{"compound": "Sc4AsTe3", "space_group": "I4/mmm", "system": "(100) surface, 14.2 Å film", "method": "r2SCAN+SOC", "remark": "doubtful: it includes the strain energy of another functional's geometry", "specific surface energy [J/m2]": 0.41}